tetragonal Sr$_2$TiRuO$_6$ (I4/m) (at 10 GPa) was studied in r2SCAN (remark: without LO-TO splitting), where its top zone-centre optical mode equals 865 1/cm.
Within HSE06, monoclinic Rb$_2$Zn$_2$OSe$_2$ (C2/m) is found to have a theoretical band gap E$_g$ of 3.0 eV.